## reaction iPr-dad* → 2 CH3CH(CH3)NCH* on Si-terminated CoSi2(111), iPr-dad: 1,4-diisopropyl-1,4-diazabutadiene
harmonic transition-state theory on optB88-vdW//rev-vdW-DF2 results
remark: the same calculation in rev-vdW-DF2 missed its lab check on barriers
decadic logarithm of the forward rate coefficient in s⁻¹ at 200 °C: 3.4
decadic logarithm of the forward rate coefficient in s⁻¹ at 300 °C: 5.2
decadic logarithm of the forward rate coefficient in s⁻¹ at 400 °C: 6.4
log10 of the reverse rate constant in s⁻¹ at 300 °C, per site at unit coverages: 2.7
common logarithm of the reaction probability per molecule striking the surface from the gas at 300 °C: 0.0

## Al(C₂H₅)₂Br* → Al(C₂H₅)Br* + C₂H₅* on Al-terminated γ-TiAl(110)
harmonic transition-state theory on r²SCAN+rVV10//rev-vdW-DF2 results
remark: the same calculation in rev-vdW-DF2 missed its lab check on barriers; no saddle, as the path falls straight to the products; the slab's lower magnetic state isn't used
decadic logarithm of the forward rate coefficient in s⁻¹ at 200 °C: 12.4
decadic logarithm of the forward rate coefficient in s⁻¹ at 300 °C: 12.4
decadic logarithm of the forward rate coefficient in s⁻¹ at 400 °C: 12.4
log10 of the reverse rate constant in s⁻¹ at 300 °C, per site at unit coverages: 11.6
common logarithm of the reaction probability per molecule striking the surface from the gas at 300 °C: 0.0

## the reaction SiH2F* → SiH2* + F* on Si-terminated MnP-type RhSi(011) (axes b < a < c)
harmonic transition-state theory on RPBE//rev-vdW-DF2 results
decadic logarithm of the forward rate coefficient in s⁻¹ at 200 °C: 9.6
decadic logarithm of the forward rate coefficient in s⁻¹ at 300 °C: 10.1
decadic logarithm of the forward rate coefficient in s⁻¹ at 400 °C: 10.5
log10 of the reverse rate constant in s⁻¹ at 300 °C, per site at unit coverages: 7.9

## reaction RhO(EtCp)* → Rh(EtCp)* + O* on Rh(211)
harmonic transition-state theory on rev-vdW-DF2 results
remark: this method missed its lab check on barriers; a bond is so stretched that an adsorbate may be little more than its pieces; the barrier may be far too high, as the path may not begin at the reactant's lowest pose
decadic logarithm of the forward rate coefficient in s⁻¹ at 200 °C: 6.9
decadic logarithm of the forward rate coefficient in s⁻¹ at 300 °C: 7.9
decadic logarithm of the forward rate coefficient in s⁻¹ at 400 °C: 8.7